Simulation summary

[r2SCAN] Ag2F5 in P-1: formation energy = -1.3 eV per atom
[r2SCAN] Fe5Al in P4/mmm: formation energy = -0.1 eV per atom
[r2SCAN] NpB4 in P4/mbm: formation energy = -0.6 eV per atom
[r2SCAN] Ca2Ir3PtGe4 in P-4m2: formation energy = -0.7 eV per atom
[r2SCAN+U] NaPbCrF6 in P-31c: formation energy = -2.9 eV per atom
[r2SCAN] Mg3PdIn3Ge2 in P-62m: formation energy = -0.2 eV per atom
[r2SCAN] Co2Rh in C2/m: formation energy = 0.0 eV per atom
[r2SCAN] Pd8AsTe2 in C2/m: formation energy = -0.3 eV per atom
[r2SCAN] Ni6Ir2Si in C2/m: formation energy = -0.1 eV per atom
[r2SCAN] Zr8C3Sb2N3 in P-3m1: formation energy = -1.3 eV per atom
[r2SCAN+rVV10] Cs5KH6 in C2/m: formation energy = -0.3 eV per atom
[r2SCAN] Hf2Co3Zn in R-3m: formation energy = -0.2 eV per atom
[r2SCAN] LaCu2GaAl in P4/nmm: formation energy = -0.4 eV per atom
[r2SCAN+rVV10] CaHf4Se8 in R-3m: formation energy = -1.6 eV per atom
[r2SCAN] Sc2Rh2Zn15 in R-3m: formation energy = -0.3 eV per atom
[r2SCAN+rVV10] Cs2BeSiS4 in Fddd: formation energy = -1.3 eV per atom
[r2SCAN] KSbIF3 in P-1: formation energy = -2.3 eV per atom
[r2SCAN+U] Cs2TiF5 in Pmmm: formation energy = -3.4 eV per atom
[r2SCAN] TaPdAl in I4mm: formation energy = -0.6 eV per atom
[r2SCAN+rVV10] AgGaP2Se6 in P-31c: formation energy = -0.3 eV per atom
[r2SCAN] Ba3Ga4Al2 in C2/m: formation energy = -0.5 eV per atom
[r2SCAN+U] Tl2Cu(SeO4)2·6H2O in P21/c: formation energy = -1.0 eV per atom
[r2SCAN+rVV10] Y2SnI2 in P-3m1: formation energy = -1.3 eV per atom
[r2SCAN] Li3Pt2Ge2 in R-3m: formation energy = -0.7 eV per atom